DFT results

DFT (r2SCAN) gives ZnBeSi2N4 (Pc) a shear modulus of 150 GPa and a Young's modulus of 368 GPa.

DFT (r2SCAN) predicts that Ni₃TlO₆ (C2/m) has a shear modulus of 53 GPa and a Young's modulus of 139 GPa.

DFT (r2SCAN) predicts that V7O13 (P-1) has a shear modulus of 97 GPa and a Young's modulus of 252 GPa.

DFT (r2SCAN) gives TiAl8C7 (R-3m) a shear modulus of 122 GPa and a Young's modulus of 299 GPa.

DFT (r2SCAN) gives HfAgGa (P-6m2) a shear modulus of 64 GPa and a Young's modulus of 165 GPa.

DFT (r2SCAN) gives PbAg₂S₃ (Cmc2₁) a shear modulus of 10 GPa and a Young's modulus of 29 GPa.

DFT (r2SCAN) predicts that Co2BeSi (Fm-3m) has a shear modulus of 137 GPa and a Young's modulus of 346 GPa.

DFT (r2SCAN) predicts that GaTiSi (Cmcm) has a shear modulus of 91 GPa and a Young's modulus of 219 GPa.

DFT (r2SCAN) gives Ga₇InO₁₂ (P1̄) a shear modulus of 75 GPa and a Young's modulus of 196 GPa.

DFT (r2SCAN) predicts that NbLi₇O₆ (R3) has a shear modulus of 62 GPa and a Young's modulus of 156 GPa.

DFT (r2SCAN) gives SnPO₄F (Pnma) a shear modulus of 42 GPa and a Young's modulus of 105 GPa.

DFT-PBEsol predicts that Ru₅Si₃ (Pbam) has a shear modulus of 124 GPa and a Young's modulus of 324 GPa.

DFT (r2SCAN) gives Co₄LiO₈ (R3̄m) a shear modulus of 36 GPa and a Young's modulus of 93 GPa.

DFT (r2SCAN) gives Ti₇VC₁₆O₄₈ (P1̄) a shear modulus of 27 GPa and a Young's modulus of 66 GPa.

DFT (r2SCAN) predicts that Ba₆Al₂O₁₀ (I4/m) has a shear modulus of 15 GPa and a Young's modulus of 43 GPa.

r2SCAN+rVV10 gives WBa₁₅P₄₈ (P1) a shear modulus of 25 GPa and a Young's modulus of 62 GPa.

r2SCAN+U predicts that ZrNiO₃ (R3̄) has a shear modulus of 71 GPa and a Young's modulus of 187 GPa.

r2SCAN+U predicts that grattarolaite (Fe3O3(PO4)) (R3m) has a shear modulus of 54 GPa and a Young's modulus of 145 GPa.

DFT (r2SCAN) predicts that La₂SiO₄Se (Pbcm) has a shear modulus of 50 GPa and a Young's modulus of 128 GPa.

r2SCAN+rVV10 predicts that Ca₄N₂HI (R3̄m) has a shear modulus of 40 GPa and a Young's modulus of 97 GPa.

DFT (r2SCAN) gives CrW₈ (I4/mmm) a shear modulus of 156 GPa and a Young's modulus of 400 GPa.

DFT (r2SCAN) predicts that Mg4GeN4 (P-1) has a shear modulus of 90 GPa and a Young's modulus of 222 GPa.

DFT-PBEsol gives BaNbS3 (P63/mmc) a shear modulus of 16 GPa and a Young's modulus of 44 GPa.

DFT (r2SCAN) predicts that Pd₂ZrSi₂ (I4/mmm) has a shear modulus of 63 GPa and a Young's modulus of 168 GPa.